The initial uptake of tricarbonyl(1,3-cyclohexadiene)ruthenium after the inhibitor (dimethylamino)trimethylsilane (100 Pa; a layer with a one-molecule gap in each cell wherever it stays) on clean Ru(0001) compared with amorphous SiO2 with an OH density of 4.1 nm⁻² (P_prec = 10 Pa) was studied in transition-state theory on r²SCAN+rVV10 (no better than guessing on published processes) (remark: this method missed its lab check on sticking probabilities; first steps on ideal surfaces, not a film's selectivity; one patch of a glass that a learned potential made; the limits are for a further step that takes 1 s or no time; the slab has a lower form; this approach missed its lab check on selectivity; uptake on Ru(0001) may be too high; uptake on SiO2 is rough), where its lower limit of the common logarithm of the Ru(0001)-to-SiO2 uptake-rate ratio at 150 °C equals 17.5, its lower limit of the common logarithm of the Ru(0001)-to-SiO2 uptake-rate ratio at 250 °C equals 15.0, its upper end of the range of log10(rate on Ru(0001) / rate on SiO2) for uptake at 150 °C equals 20.1 and its upper end of the range of log10(rate on Ru(0001) / rate on SiO2) for uptake at 250 °C equals 19.6. One Kr atom in SiCO glass without hydrogen (carbon content 9 at.%, represented by Si42C10O64) (at one cell's lowest site, centred 3.46 Å from the nearest atom of the undisturbed glass, closest contacts Kr to O 3.47 Å and Kr to O 3.61 Å) was studied in PBE0-D3(BJ) on r²SCAN+rVV10 geometries (remark: not checked against measurements; the glass is a bond-switching model), where its ΔE_sol (free gas → dissolved state, negative if exothermic) equals -0.35 eV. a freestanding (100)-oriented tetragonal HfO2 (P42/nmc) thin film with a thickness of 8 cation layers (orientation given for a 3.6 × 3.6 × 5.2 Å bulk cell, each surface carrying 1 adsorbed HCl per 37 Å²) was studied in one-shot HSE06 on r²SCAN+rVV10 orbitals and geometries (remark: not checked against measurements), where its E_surf (mean of both faces, relative to the crystal and free HCl at 0 K) equals 0.5 J/m2, its energy with respect to the bulk monoclinic (P21/c) phase and isolated HCl at 0 K equals 288.1 meV per cation and its bulk energy of the parent phase with respect to monoclinic P21/c bulk equals 155.5 meV per cation. Si substituting for In complexed with N substituting for O in c-In2O3 (charge +3, C1 symmetry, atom: the defect's N, with 1 O and 1 Si as neighbours) was studied in DFT (r2SCAN), where its O–N–Si bond angle equals 105 deg. Within rev-vdW-DF2, the band of the antisymmetric Si-O stretch of O bonded to two Si (mixed with the antisymmetric N-C stretch of CH3 bonded to N; rock of CH3 bonded to N; one mode per cell) at the reacting site after the step O-H* + SiMe2(NMe2)2 → O-SiMe(NMe2)2* + CH4 on amorphous SiO2 with a surface OH density of 4.1 nm⁻² (1.5 nm² per periodic cell) (remark: not checked against measurements; one small patch, and a learned potential made the glass; the product may have lower forms) is found to have an out-of-plane IR intensity per cell of 200 km/mol. Within DFT (r2SCAN), an O atom (bonded to 3 In and 1 Zn at 2.11 to 2.29 Å) in amorphous InGaZnO4 of low density (5.24 g/cm³) (defect-free, quenched sample 7) (remark: such values missed their lab check; a learned potential made the glass; the sign means little, as η is near 1) is found to have a ¹⁷O quadrupolar coupling constant C_Q of 3.10 MHz and an EFG asymmetry parameter η of 0.97. A Zn atom (bonded to 4 O at 1.86 to 2.03 Å) in a-In-Zn-O (cation ratio In:Zn = 1:5) (defect-free, melt-quenched sample 2) was studied in r²SCAN with semicore states (remark: such values missed their lab check; a learned potential made the glass; the sign means little, as η is near 1), where its ⁶⁷Zn quadrupole coupling C_Q (eQV_zz/h) equals -19.4 MHz. The reaction Hf(MeCp)2Me(OMe) → Hf(MeCp)2(OMe)* + Me* (Hf(MeCp)2Me(OMe) = methoxo(methyl)bis(methylcyclopentadienyl)hafnium) at a full inhibitor layer of butanal (bound by butanal → C4H7O* + ½ H2; 4.0 per nm²), less one molecule per cell, on bare (110) face of tungsten (in-plane cell area 1.48 nm²) was studied in r²SCAN+rVV10 (remark: not checked against measurements; the inhibitors move aside, over an unknown barrier), where its reaction energy from the separated reactants to the adsorbed products equals 1.43 eV. Within r²SCAN + T-matrix and Boltzmann transport, interstitial Cu in zinc-blende AlAs (F-43m) (charge +1, no free-carrier scattering, 1e20 defects/cm³) (remark: this method missed its lab check on dopants that give free carriers; the defect's scattering is probably a little low) is found to have an average phonon-defect scattering rate at 0.5 THz due to force-constant changes only of 0.0037 ns⁻¹, an average phonon-defect scattering rate at 1 THz due to force-constant changes only of 0.078 ns⁻¹, an average phonon-defect scattering rate at 1.5 THz due to force-constant changes only of 0.71 ns⁻¹, an average phonon-defect scattering rate at 2 THz due to force-constant changes only of 10 ns⁻¹, an average phonon-defect scattering rate at 3 THz due to force-constant changes only of 55 ns⁻¹ and an average phonon-defect scattering rate at 4 THz due to force-constant changes only of 33 ns⁻¹. Within PBE0-D3(BJ)/SMD//B3LYP-D4 with no outer waters and a literature proton hydration energy, the aqueous half-reaction [IrCl2(H2O)4]²⁺ + e⁻ ⇌ [IrCl2(H2O)4]⁺ (remark: the same calculation in ωB97M-V/SMD missed its lab check; the method's mean absolute error on like measurements is 0.38 V) is found to have an E°_red (vs. SHE) of 2.04 V. The reaction P-O + HF → P-F + H-O of one molecule with one P-O bond in PSG with a 1:8 P:Si atomic ratio (modeled as Si32P4O74) (for one 1.55 Å bond taken as typical, with O (linking 1 P and 1 Si at 147°) displaced from the attacked P (4-fold coordinated by O)) was studied in r²SCAN+rVV10 (remark: barely checked against measurements; the glass is a bond-switching model; other bonds change too; probably about 0.2 eV too low, to judge by coupled cluster on molecules; the highest of 3 saddles; the H passes by way of another atom; a higher saddle may lie on the way), where its ΔE‡ (relative to the separated gas molecule and glass) equals 0.82 eV and its energy barrier relative to the most stable pre-reaction complex at the bond equals 1.49 eV. An ordered monolayer of the sulfonic acid C18H38O3S (R-SO3H → RSO3* + ½ H2, R = octadecyl) on bare Cu(111) (3.64 molecules per nm², 1 per cell) was studied in rev-vdW-DF2 (remark: this kind of calculation missed its lab check; such tilts were far too large), where its tail tilt angle θ from the surface normal equals 53 deg. Si(111), with one H on each top Si atom, after adsorbing 1.7 HCl per nm² (1.15 nm² cell) was studied in r²SCAN+rVV10 (remark: a rebuilt layer, which a real surface needn't reach; from a provisional projection), where its initial mean ICOHP of intact Si–Si backbonds, surface Si later bonded to 1 added Cl equals -5.55 eV and its back-bond strength as mean ICOHP after modification, intact Si–Si bonds of surface Si bonded to 1 added Cl equals -5.58 eV. HF2⁻-induced Si–Si cleavage of Si(OH)3-SiH3 in water (cluster model for Si) (2 extra explicit H2O, [etchant] = 1 M, associative pathway) was studied in ωB97M-V/SMD//B3LYP-D4 (remark: this method missed its lab check; the change with temperature is unreliable), where its free energy of activation ΔG_act (80 °C, max. rise from reactants or any prior minimum) equals 58.2 kJ mol⁻¹ and its lg(k/s⁻¹) per bond from Eyring theory at 80 °C and c(etchant) = 1 mol/L equals 4.3. The reaction H* + H* → H2(g) (recombinative desorption) at two neighbouring top atoms (N-H and N-H) on hydrogen-covered GaN(000-1) (H-covered to 0.75 monolayer, 1.05 nm² periodic surface cell) was studied in rev-vdW-DF2//r²SCAN+rVV10 (remark: not checked against measurements; its electronic state is in doubt), where its reaction energy to the adsorbed products, before desorption equals 4.72 eV and its desorption energy of the gaseous product equals 0.06 eV. Within r²SCAN+rVV10, the etch step (*N)2(*NH)Si(SH) + HF(g) → (*N)2(*NH)SiF + H2S(g) (HF replacing SH) on NH2/NH-terminated β-Si3N4(0001) (6.0 NH2/nm², 6.0 NH/nm²) (A_cell = 1.50 nm²) (remark: charges from the smooth valence density) is found to have a Bader charge QB (reacting Si, TS) of 2.99 e, a Bader charge QB (reacting S, TS) of -0.03 e, a Bader charge QB (reacting F, TS) of -0.84 e and a Bader charge QB (reacting H, TS) of 0.06 e.